oxygen vacancy with F added, close to the interface between SiO<sub>2</sub> and 4H-SiC(11-20), at a depth of 0.6 Å in amorphous SiO<sub>2</sub> from interface 1; HISS (remark: one site in one model; not checked against measurements); energy released on binding a free F atom, with the defect in charge state +1 both before and after 6.39 eV; energy released on binding a free F atom, with the defect in charge state 0 both before and after 3.39 eV; energy gained on binding a free F atom with the Fermi level at the top of the 4H-SiC valence band 6.07 eV; fluorine binding energy referenced to the isolated atom (Fermi energy at the center of the 4H-SiC bandgap, positive if favorable) 4.89 eV; F removal energy referenced to the free atom at E<sub>F</sub> = E<sub>v</sub> + E<sub>g</sub> of 4H-SiC (positive if bound) 4.85 eV
amorphous ternary oxide containing gallium and zinc in a mole ratio of 5 to 1, H atom (neighbours Ga at 1.55 Å (which has 3 O); nearest O at 2.56 and 2.57 Å) at interstitial H (charge -1; as H on metal; nearest metals Ga at 1.5 Å, Ga at 2.5 Å, Ga at 2.8 Å, Ga at 2.9 Å and Ga at 2.9 Å); LAK on r2SCAN geometries (remark: such values missed their lab check, which had only other elements; a learned potential made the glass; usually not the lowest form at this charge; includes a lasting rearrangement of the glass); ²H QCC (C_Q) 0.087 MHz; asymmetry parameter of the nuclear quadrupole interaction 0.06
paraguanajuatite (Bi<sub>2</sub>Se<sub>3</sub>), B-for-Bi substitution (B<sub>Bi</sub>), chemical potentials referenced to the elemental phases; r2SCAN+rVV10 with HSE06 band edges (remark: not checked against measurements); formation energy (E<sub>F</sub> = E<sub>g</sub>/2) 1.64 eV; defect charge state q (E<sub>F</sub> at midgap) 0.00 e
diamond-cubic Ge [Fd-3m], C on Ge's site next to S on Ge's site, at the measured lattice, charge +1, C3v symmetry, local vibrational mode: the 2nd highest of 2; RPBE; harmonic vibrational frequency (64-site supercell, single k-point) 297 cm^-1
the product complex of the gas-phase abstraction IrH(CO)4 + O → Ir(CO)4 + OH, triplet; r2SCAN-D4//ωB97X-D3(BJ) (remark: not checked against measurements; strong spin-orbit coupling is left out); H(298 K) − ΣH(free reactants, 298 K) -151.5 kJ/mol
reactant complex of the gas-phase ligand exchange SiH(N(CH3)2)3 + AlCl3 → SiHCl(N(CH3)2)2 + Al(N(CH3)2)Cl2, calculated as a singlet; ωB97X-D3(BJ); relative entropy at 298 K and 1 bar (vs. separated reactants) -200.0 J/(mol K); net charge of the first reactant fragment from Hirshfeld population analysis 0.32 e
β-Si3N4(0001) with 6.0 NH2 and 6.0 NH per nm², band of the scissor of NH2 bonded to Si (7 modes per cell) at the reacting site before the step N-H* + HfI4 → N-HfI3* + HI, 1.5 nm² cell; rev-vdW-DF2 (remark: such values missed their lab check in r2SCAN+rVV10); intensity-weighted average harmonic wavenumber 1486 cm^-1
monoclinic Ga<sub>2</sub>O<sub>3</sub>, C-for-O substitution paired with a Zr-for-Ga substitution (C<sub>O</sub>–Zr<sub>Ga</sub>), charge -1, on the Ga site with 6 O at 1.94 to 2.08 Å and the O site with 4 Ga at 1.87 to 2.08 Å, atom: C with 3 Ga at 1.86 to 1.98 Å and 1 Zr at 2.10 Å, part of the defect; HSE06 ΔSCF on r2SCAN geometries (remark: such values missed their lab check); C 1s binding energy minus that of interstitial carbon in charge state +4 -12.24 eV
a-In–Ga–Zn–O with cation ratio In:Ga:Zn = 2:1:1, O atom (neighbours Ga at 1.82 Å (which has 4 O), Zn at 2.08 Å (4 O), Zn at 2.09 Å (4 O), In at 2.26 Å (4 O); 2.1 Å from the defect) at an O vacancy (charge 0; the missing O was bonded to 1 In and 2 Ga; nearest metals In at 1.6 Å, Ga at 1.7 Å, Ga at 2.2 Å, Zn at 3.4 Å and Zn at 3.5 Å); LAK on r2SCAN geometries (remark: such values missed their lab check; a learned potential made the glass); ¹⁷O quadrupole coupling constant (C_Q) 2.48 MHz; asymmetry parameter of the nuclear quadrupole interaction 0.67
GaN capped with SiO<sub>2</sub> on its polar surfaces, Ga atom (bonded to 3 N at 1.87 to 1.89 Å; 3.1 Å from the defect's centre; 1.1 Å into the GaN from the interface at the Ga face (0001) of GaN) at an O vacancy with added F (charge +1; 1.0 Å into the amorphous SiO2 from the interface at the Ga face (0001) of GaN) in a stack; r2SCAN ΔSCF on HSE06 geometries (remark: atoms' shifts narrowly missed their lab check; one small model of the interface); Ga 2p core-level shift relative to the mean binding energy inside defect-free GaN 1.41 eV
wurtzite ZnS with 25% Ca on the cation sublattice, no applied stress, one SQS realization with cell contents Zn<sub>36</sub>Ca<sub>12</sub>S<sub>48</sub>; r2SCAN+rVV10; volume/cation 42.70 Å^3; axial ratio c/a 1.583; internal parameter u averaged over the cell 0.3842
isolated Zn adatom at the B-type step (triangular microfacet) on Pd(111); RPBE (remark: the same calculation in r2SCAN+rVV10 missed its lab check on metal adatoms; the slab's magnetism may be an artefact); adsorption energy at the step foot, relative to the free atom (negative = bound) -1.888 eV
InGaZnO4 [P2/m], F on O's site next to W on In's site, with its cations ordered, on the In site with 6 O neighbours at a mean 2.19 Å and the O site with 1 Ga + 3 In neighbours at a mean 2.15 Å, net spin 1 μB at charge +3 and 2 μB at charge +2; HSE06 + one-dimensional multiphonon theory (remark: the pair isn't bound at some charges; from an extrapolated curve; other routes probably dominate; such values missed their lab check badly, and real capture can be far faster); σ<sub>n</sub> (direct multiphonon, 300 K, q = +3) 1.3e-16 cm²; σ<sub>n</sub> (direct multiphonon, 150 K, q = +3) 1.1e-16 cm²; σ<sub>n</sub> (direct multiphonon, 450 K, q = +3) 1.3e-16 cm²; C<sub>n</sub> (300 K, direct multiphonon capture, defect charge q = +3 before capture) 3.1e-09 cm³/s; activation energy of the electron capture cross-section near 300 K, charge state +3 0.00 eV
CH<sub>3</sub>CH<sub>2</sub>O(ads) on Ir(111) with an initial EtCp coverage of 1.9 per nm², slab area 1.61 × 10⁻¹⁴ cm² per cell; r2SCAN+rVV10//rev-vdW-DF2 (remark: the same calculation in rev-vdW-DF2 missed its lab check on clean surfaces; the clean surface's cell may differ in width); ΔE<sub>ads</sub> relative to the clean surface (positive = weaker adsorption) 0.09 eV
Au monomer on Nb(110); transition-state theory on RPBE with r2SCAN+rVV10's prefactor (remark: the same calculation in r2SCAN+rVV10 missed its lab check on barriers); per-path rate constant for hopping in the lowest-barrier direction at 25 °C 9.6e+06 s⁻¹; per-path rate constant for hopping in the lowest-barrier direction at 100 °C 9.3e+07 s⁻¹; per-path rate constant for hopping in the lowest-barrier direction at 250 °C 1.2e+09 s⁻¹; per-path rate constant for hopping in the lowest-barrier direction at 400 °C 5.2e+09 s⁻¹
complex of GaClF<sub>2</sub> with SiCl<sub>3</sub>F formed when GaF<sub>3</sub> and SiCl<sub>4</sub> exchange ligands in the gas phase, calculated as a singlet; PW6B95-D3(BJ)//ωB97X-D3(BJ) (remark: not checked against measurements); H(298 K) − ΣH(free reactants, 298 K) -119.9 kJ/mol
substitutional W at the Ti site 0.8 Å below the Si/Ti-terminated TiSi(210) surface, lattice parameters b < c < a; rev-vdW-DF2; height of W relative to the top atomic plane of the clean surface -0.95 Å; W off-centering distance 0.11 Å; W–Si nearest-neighbour distance 2.45 Å; W–Ti nearest-neighbour distance 3.08 Å; atoms-in-molecules (AIM) charge of tungsten 0.09 e; maximum host-atom displacement Δr<sub>max</sub> 0.09 Å
ZrBaO<sub>3</sub> [Pm-3m], cubic perovskite, ideal tensile test along [111], cell free to relax under zero stress in the other components; r2SCAN (remark: past the first instability in r2SCAN); deformation energy ΔE at 22.5% strain in tension 410.1 meV/atom; deformation energy ΔE at 25% strain in tension 492.5 meV/atom; deformation energy ΔE at 27.5% strain in tension 579.8 meV/atom; deformation energy ΔE at 30% strain in tension 671.6 meV/atom; deformation energy ΔE at 32.5% strain in tension 767.5 meV/atom; deformation energy ΔE at 35% strain in tension 866.9 meV/atom
gaseous HfCl(OMe)2, name: chlorodimethoxohafnium; binary-encounter-Bethe (BEB) theory on G0W0 levels//ωB97X-D3(BJ) (remark: not checked against measurements); total ionisation cross section σ<sub>ion</sub> for 8 eV electrons 0.261 Å²; total ionisation cross section σ<sub>ion</sub> for 10 eV electrons 0.656 Å²; total ionisation cross section σ<sub>ion</sub> for 12 eV electrons 1.33 Å²; total ionisation cross section σ<sub>ion</sub> for 15 eV electrons 3.47 Å²; total ionisation cross section σ<sub>ion</sub> for 20 eV electrons 7.34 Å²; total ionisation cross section σ<sub>ion</sub> for 30 eV electrons 12.7 Å²
zinc-blende-type Zn<sub>0.67</sub>Mg<sub>0.33</sub>O alloyed with Ca at a cation fraction of 16.7%, no applied stress, one SQS realization with cell contents Zn<sub>24</sub>Mg<sub>16</sub>Ca<sub>8</sub>O<sub>48</sub>; HSE06 on r2SCAN+rVV10 geometries (remark: not checked against measurements); ΔE relative to wurtzite 45.2 meV per formula unit
the reaction SiH2I2* → SiHI2* + H* on Si-terminated CoSi2(111) precovered with 5.4 Co per nm², 1.12 nm² cell; harmonic transition-state theory on r2SCAN+rVV10//rev-vdW-DF2 (remark: the same calculation in rev-vdW-DF2 missed its lab check on clean surfaces' barriers; may include the slab's own magnetism; no saddle was found on the path); log10 of the reverse rate constant in s⁻¹ at 300 °C, per site at unit coverages 6.8; log10 of the reactive sticking coefficient at 300 °C 0.0
fluorinated m-HfO<sub>2</sub>(-111) (18.3 F nm⁻²) after 2.3 nm⁻² O → 2 F exchanges, one impact of a neutral 25 eV Ar atom, incident along the surface normal, on a trajectory passing 1.32 Å from the F atom 1.0 Å above the top and 0.56 Å from the Hf atom 0.5 Å below the top, substrate at 0 K; r2SCAN molecular dynamics (remark: not checked against measurements; one trajectory, not a mean); number of unrestored bonds in the slab between the remaining atoms, after relaxing 1; number of new slab bonds among the atoms that stay, after relaxing 0.00
Br adsorbed on clean Si(111)-2×2 (adatom and rest-atom structure), 5.2 atoms/nm², removal of one surface atom as SiBr(g), periodic surface cell, 1.53 nm² in area; RPBE//r2SCAN+rVV10 (remark: not checked against measurements; a rebuilt layer, which a real surface needn't reach; an upper bound); E<sub>rem</sub>, lowest value among the sites found, any ligands sourced from the surface 2.75 eV
a-In–Ga–Zn–O with cation ratio In:Ga:Zn = 5:1:6, O atom (of a hydroxyl; neighbours Zn at 2.01 Å (which has 4 O), Zn at 2.08 Å (4 O), Zn at 2.14 Å (5 O); H at 0.974 Å; 0.97 Å from the defect) at interstitial H (charge +1; as a hydroxyl; nearest metals Zn at 2.5 Å, Zn at 2.5 Å, Zn at 2.5 Å, Zn at 2.6 Å and Zn at 2.8 Å); HSE06 on r2SCAN geometries (remark: such values missed their lab check; a learned potential made the glass; includes a lasting rearrangement of the glass); ¹⁷O quadrupole coupling constant (C_Q) -5.57 MHz; asymmetry parameter of the nuclear quadrupole interaction 0.18